Compound; System; Method; Remark; Mean internuclear distance r of the bonds taking part in the stretch [Å]
alpha-cristobalite SiO2 (101) surface carrying 4.9 × 10¹⁴ single silanols/cm²; band of the O-H stretch of OH bonded to Si (one mode per cell) at the reacting site after the step O-SiMe3* + AlCl3 → O-AlCl2* + SiMe3Cl (earlier: SiMe3(NMe2) binds at O-H and loses NMe2 as HNMe2), 1.6 nm² cell; rev-vdW-DF2; the product may have lower forms; 0.974